First-principles data

1. amorphous Si3N4 surface with 4.3 NH2 nm⁻² and 4.3 NH nm⁻², reaction N-H* + MoCl5 → N-MoCl4* + HCl at a full inhibitor layer of benzenethiol (bound by PhSH + NH2* → C6H5S* + NH3; 3.4 per nm²), 1.16 nm² cell, gas at 10 Pa: transition-state theory on rev-vdW-DF2//r²SCAN+rVV10 (remark: not checked against measurements; its edge-sharing tetrahedra may be unusually reactive; one patch of a glass that a learned potential made; the slab has a lower form; with estimated vibrations) log10(r_net / s⁻¹) per site at 250 °C, competing reactions neglected -22.1, log10(r_net / s⁻¹) per site at 400 °C, competing reactions neglected -17.6, log10(r_net / s⁻¹) per site at 550 °C, competing reactions neglected -14.8
2. V_O with added N near the a-Al2O3/a-InGaZnO4 interface, 2.0 Å into the amorphous Al2O3 from interface 2: HSE06 (remark: one site in one model; its depth differs with its charge; not checked against measurements) binding energy of N relative to a free N atom (positive if bound), charge state +1 before and after binding 4.59 eV
3. gas-phase ligand exchange Al(CH3CH(CH3)O)(CH3)2 + SiH3N(CH3)2 → Al(CH3CH(CH3)O)(N(CH3)2)(CH3) + SiH3CH3: ωB97M-V//ωB97X-D3(BJ) (remark: not checked against measurements) reaction enthalpy ΔH_r (298 K) -38.6 kJ mol⁻¹, ΔG of reaction at 100 °C and 1 bar -26.6 kJ mol⁻¹, ΔG of reaction at 200 °C and 1 bar -23.4 kJ mol⁻¹, ΔG of reaction at 300 °C and 1 bar -20.1 kJ mol⁻¹, ΔG of reaction at 400 °C and 1 bar -16.9 kJ mol⁻¹
4. amorphous InGaZnO4 (a-InGaZnO4), Ga atom (bonded to 4 O; 3.41 Å from the defect) at interstitial H (charge -1; as H on metal; nearest metals In at 1.9 Å, In at 2.0 Å, Ga at 3.2 Å, Ga at 3.3 Å and Ga at 3.4 Å): r²SCAN (remark: such values missed their lab check; a learned potential made the glass; usually not the lowest form at this charge; includes a lasting rearrangement of the glass) ⁷¹Ga C_Q 22.8 MHz, η_Q 0.79
5. gas-phase reaction GaHI2 → GaHI + I: r²SCAN-D4//PBE0-D3(BJ) (remark: not checked against measurements) bond dissociation energy at 298 K (as an enthalpy) 285.5 kJ mol⁻¹
6. alpha-quartz SiO2 in P3221, pair made of F in an interstitial position and H in an interstitial position, net spin 1 μB at charge -1 and 0 μB at charge -2: DD-r²SCAN (remark: one charge is never the lowest (negative U); the pair isn't bound at some charges; such values missed their lab check) emission bandwidth at 0 K for hole capture by a center of charge -2 0.72 eV
7. fluorinated In2O3(111) surface of the bixbyite phase at a F coverage of 3.4 nm⁻², reaction In(acac)2* + F* + Sn(acac)2(g) → In(acac)3* + SnF(acac)(g) at a top In atom (originally bonded to 3 O and 3 F), 1.78 nm² cell: r²SCAN+rVV10 (remark: not checked against measurements; a state may be metastable) reaction energy for uptake of the ligand 0.36 eV
8. gaseous PbF4, name: lead tetrafluoride: binary-encounter-Bethe (BEB) theory on Hartree-Fock orbitals with an ωB97M-V threshold (remark: not checked against measurements; too low, as an outer core shell is left out) peak electron-impact total ionization cross section (TICS) 6.74 Å², electron energy E_max at peak ionization cross section 115 eV
9. OH-terminated amorphous HfO2 (6.7 OH nm⁻²), MoCl5 adsorbed on a full inhibitor layer of acetylacetone (enol) (bound by Hacac + OH* → C5H7O2* + H2O; 3.3 per nm²), less one molecule per cell,, 1.19 nm² cell, gas at 10 Pa: transition-state theory on HSE06-D3(BJ)//r²SCAN+rVV10 (remark: not checked against measurements; its electronic state is in doubt; one patch of a glass that a learned potential made; with estimated vibrations) log₁₀ of the equilibrium fractional surface coverage of the undissociated molecule at 400 °C, reactions excluded -7.9
10. amorphous indium gallium zinc oxide with an atomic ratio of In:Ga:Zn = 2:1:1, Zn atom (bonded to 4 O; 1.80 Å from the defect) at an O vacancy (charge +2; the missing O was bonded to 2 In and 2 Zn; nearest metals Zn at 1.8 Å, Zn at 2.1 Å, In at 2.3 Å, In at 2.7 Å and Ga at 3.3 Å): r²SCAN (remark: such values missed their lab check; a learned potential made the glass; includes a lasting rearrangement of the glass) ⁶⁷Zn quadrupolar coupling constant C_Q -28.5 MHz, η_Q 0.54
11. amorphous indium gallium zinc oxide with an atomic ratio of In:Ga:Zn = 1:3:2, O atom (bonded to 1 In and 2 Ga; 1.69 Å from the defect) at interstitial H (charge -1; as a hydroxyl; nearest metals Ga at 2.4 Å, Ga at 2.5 Å, Ga at 2.5 Å, Ga at 2.7 Å and In at 3.3 Å): r²SCAN (remark: not checked against measurements; a learned potential made the glass; it may ionize in a larger cell; metals trap two of the electrons, and in HSE06 such forms are almost never as stable as charge +1; without the cell's charged background, about 0.2 eV higher per unit of positive charge; with the core hole its sign may differ) ΔE_B(O 1s, initial state) with respect to the pristine-film O average 0.40 eV, O 1s BE shift (initial state only, same atom, defective minus pristine) 0.27 eV
12. the reaction CCHCHCHC(C)O* → CCHCHCC(C)O* + H* on Ir(211): harmonic transition-state theory on r²SCAN+rVV10//rev-vdW-DF2 (remark: the same calculation in rev-vdW-DF2 missed its lab check on barriers) log10 of the forward rate constant in s⁻¹ at 200 °C 6.2, log10 of the forward rate constant in s⁻¹ at 300 °C 7.4, log10 of the forward rate constant in s⁻¹ at 400 °C 8.3, 300 °C reverse rate constant per site at unit coverages, log10(k/s⁻¹) 4.1
13. NH3(ads) → NH2(ads) + H(ads) on Mo(110) at an O precoverage of 8.0 nm⁻², 1.12 nm² cell: RPBE//rev-vdW-DF2 (remark: not checked against measurements) energy change of the surface reaction, each species adsorbed on its own -0.08 eV
14. c-Si, substitutional Co dopant, neutral, 1 unpaired electron, 1e20 defects/cm³: HSE06 (partly with r²SCAN force constants) + T-matrix and Boltzmann transport (remark: the same calculation in r2SCAN missed its lab check; leaves out scattering by the defect's spin or reorientation; rough, as its electronic state depends on the k-points) average phonon-defect relaxation rate 1/τ at 1 THz, force-constant change only 3.9 ns⁻¹, average phonon-defect relaxation rate 1/τ at 1.5 THz, force-constant change only 46 ns⁻¹, average phonon-defect relaxation rate 1/τ at 2 THz, force-constant change only 590 ns⁻¹, average phonon-defect relaxation rate 1/τ at 3 THz, force-constant change only 110 ns⁻¹, average phonon-defect relaxation rate 1/τ at 4 THz, force-constant change only 130 ns⁻¹, average phonon-defect relaxation rate 1/τ at 6 THz, force-constant change only 110 ns⁻¹
15. bare TiN(100), ethanethiol adsorbed, 1.16 nm² cell: rev-vdW-DF2//r²SCAN+rVV10 (remark: not checked against measurements) energy change on adsorption of the intact molecule (negative if bound) -0.76 eV
16. clean silicon (001) surface with a 2×1 reconstruction, reaction Si2H6(g) → Si2H5* + H* (dissociative adsorption; Si2H5 goes to the Ga atom and H to the Si atom) at the two atoms of one dimer (bare Si and bare Ga), 2.36 nm² cell: transition-state theory on r²SCAN+rVV10 (remark: this method missed its lab check on barriers; one fragment hasn't reached its own site) lg(r/s⁻¹) per free surface site, gas → TS, 1 Torr, 400 °C 2.7, lg(r/s⁻¹) per free surface site, gas → TS, 1 Torr, 600 °C 2.6, lg(r/s⁻¹) per free surface site, gas → TS, 1 Torr, 800 °C 2.6, lg(r/s⁻¹) per free surface site, gas → TS, 1 Torr, 1000 °C 2.6, lg(k/s⁻¹), adsorbed state → TS, at 400 °C 8.9, lg(k/s⁻¹), adsorbed state → TS, at 600 °C 9.7